Q: What does DFT (r2SCAN) give for RbSbF6 (space group Fm-3m)?
A: The average volume per atom is 25.5 Å3/atom.

Q: What does r2SCAN+rVV10 give for B6P2AsSb3 (space group P3m1)?
A: The average volume per atom is 15.1 Å3/atom.

Task: estimate the DFT (r2SCAN) result for Cu3Ni2Pt (space group P-6m2).
Answer: lattice parameter a 2.585 Å, c-axis lattice parameter 12.46 Å, crystallographic density Dx 11.59 g/cc and mean nearest-neighbour distance 2.501 Å

Q: What does DFT (PBEsol) give for YNi2B2C (space group I4/mmm) (+1.2% biaxial strain in the (100) plane)?
A: The average volume per atom is 10.7 Å3/atom.